First-principles data

hexagonal HfB2, +2.25% biaxial strain in (10-10), no Poisson relaxation
functional: OFR2
DOS near E_F (about ±0.2 eV): 0.098 states/eV per atom
strain energy per atom: 18.65 meV atom⁻¹
mean biaxial stress (tension positive): 13.26 GPa

In2Al3GaP4Sb2 (Cm)
functional: DFT-r2SCAN
volume per atom: 24.9 Å^3/atom

LaAlBr6 (Fm-3m)
functional: EV93
average electron effective mass: 0.77 mₑ

NiGeO3 (R-3)
functional: rigid-ion Morse (force field)
volume per atom: 9.8 Å^3/atom